near-interface V_O, amorphous SiO₂ on 1L MoS₂, 6.5 Å into the amorphous SiO2 from interface 2, at a site bonded to 2 Si | r2SCAN+rVV10 (remark: one site in one model; a metastable level in HSE06; a nearby site is lower; a lower state of another sort isn't counted; includes a wider rearrangement of the stack; not converged with the cell's size; the same calculation in HSE06 missed its lab check) | ε(+2/+1) − E_VBM (monolayer MoS₂): 0.47 eV